Computed values

According to r2SCAN, Rh substituting for Os at the I2 intrinsic stacking fault on (0001) in Os [P6₃/mmc] (remark: this method missed its lab check) has a Δγ per 1% of sites (dilute random solution estimate) of -12.4 mJ/m².